We ran GW (G0W0@r2SCAN) on orthorhombic HB3O5 (space group Pca21, orthorhombic) and found that its calculated band gap is 11.51 eV. When tetragonal CrMoBr6 (space group P42/m, tetragonal) is calculated with r2SCAN+U+rVV10, the calculated band gap is 2.00 eV.